Simulation summary

Compound, Space group, System, Functional, Remark, Result, experimental value
zinc blende ZnSe, -, -, GW (G₀W₀@PBE), -, calculated lowest direct bandgap 2.397 eV, "band gap = 2.7 eV (zincblende, 298 K)"
K2Sn2AsSb, P3m1, +2% uniaxial strain along [1-100], GLLB-SC, -, calculated lowest direct bandgap 0.733 eV, -
NbReCo2P2, Pmn21, -, GGA-PBE, -, mass density 10.30 g/cm^3; average nearest-neighbor distance ⟨dNN⟩ 2.267 Å; cell parameter a 3.738 Å; cell length b 5.834 Å; lattice parameter c 6.783 Å; mean first-shell distance at the Nb site 2.438 Å, -
In8Se7S, P3m1, -, MACE-MPA-0+D3(BJ) (machine-learned potential), -, Voigt–Reuss–Hill shear modulus 15.14 GPa; Hill Young's modulus EH 38.41 GPa; c11 67.77 GPa; c12 26.19 GPa; c13 9.77 GPa; c33 38.11 GPa, -
MnAu2, I4/mmm, -, r²SCAN, -, lowest ω_opt(Γ) (< 0 if imaginary) 101.0 cm-1, -
alpha-Si3N4, -, -, GGA-PBEsol, -, electron band mass 0.69 m0, "Si3N4 (amorphous): electron mass = 0.5 m_e (film, approximate value)"
RuNi7Si4, P-3m1, -, GGA-PBEsol, "doubtful: the average over energy may be far from the value at the Fermi level itself, and can even change the other way", D(E) averaged from about 0.4 eV below to about 0.4 eV above EF 0.547 states/eV per atom, -
AuGaAlSb3, Imm2, -, SevenNet-0 (machine-learned potential), -, E_f -0.1 eV/atom, -
TiMoN2, P-6m2, -, optB88-vdW, -, D(E) averaged from about 0.2 eV below to about 0.2 eV above EF 0.456 states/eV per atom; mean Fermi speed 4.016 10⁵ m/s, -
Mo2Ru2CN3, P3m1, at 4 gigapascals, LAK, -, D(E) averaged from about 0.2 eV below to about 0.2 eV above EF 0.785 states/eV per atom, -
MnCoPt3Ni3, P-4m2, (001) plane strained biaxially by -0.75%, r²SCAN, -, net spin moment 0.2 μB/atom, -
AsGa2Al3N6, Cm, -, MACE-MPA-0 (machine-learned potential), -, incompressibility 139 GPa, -
TiSi3C4, P-4m2, under uniaxial strain of +2.4% in the [001] direction, HSE, -, calculated lowest direct bandgap 2.201 eV, -
ordered Hg0.25Zn0.75S0.5Se0.5, P3m1, -, Stillinger-Weber (force field), -, volume per atom 23 Å^3/atom, -
TiS2, -, "freestanding sheet, fixed TiSe2 cell", WC, -, ionization potential (IP) 6.0 eV, -
Ge3As5, R3m, at 1 gigapascals, PBE+D3, -, D(E) averaged from about 0.2 eV below to about 0.2 eV above EF 0.335 states/eV per atom, -
Li2V4O11, C2/m, -, PBE+U, -, volume per atom 12 Å^3/atom, -
TaO2F, P4/mmm, -, GW (G₀W₀@PBE), -, calculated band gap 3.0 eV, "TaO2F (Pm-3m): optical gap = 4.1 eV (powder, diffuse reflectance)"
BaSrRu2O6, P4/mmm, -, SevenNet-l3i5 (machine-learned potential), -, volume per atom 13 Å^3/atom, -
ZnGa2Te4, I-4, fixed CdGa2Te4 cell, HSE06@PBE, -, calculated band gap 1.4 eV, "unstrained ZnGa2Te4 (defect chalcopyrite, I-4): band gap = 1.35 eV (298 K)"
ordered Ta0.5Nb0.5C, R-3m, -, GGA-PBEsol, -, elastic-constant Debye temperature TD 657.2 K, -
SrCaRh3O8, R3m, -, MACE-MPA-0 (machine-learned potential), -, E_f -1.6 eV/atom, -
Sr2ZrNbO6, P4/mmm, initial space group P4mm, MACE-MPA-0 (machine-learned potential), -, volume per atom 14 Å^3/atom, -
CaOsO2Se, P4/mmm, at 12 gigapascals, GGA-PBE, doubtful, D(E) averaged from about 0.2 eV below to about 0.2 eV above EF 0.431 states/eV per atom, -